Calculated properties

BEEF-vdW predicts that MnCo3Ga2 (P-3m1) (+2.4% uniaxial strain along [1-100]) has a net magnetic moment of 0.8 μB per atom.